DFT results

| Compound | System | Theory | Remark | Fluorine binding energy with respect to interstitial F 5.4 Å into amorphous In3GaZn2O8 (positive = bound), Fermi level at the valence-band maximum of amorphous In3GaZn2O8 [eV] | Eb (positive if bound) vs. interstitial F 5.4 Å into amorphous In3GaZn2O8, EF at mid-gap of amorphous In3GaZn2O8 [eV] |
|---|---|---|---|---|---|
| oxygen vacancy with incorporated fluorine near the interface between amorphous HfO2 and the amorphous In3GaZn2O8 beneath it | 6.4 Å into the a-In3GaZn2O8 from interface 1 | HSE06 | one site in one model; a lower structure may be missing; not checked against measurements | 1.52 | 1.52 |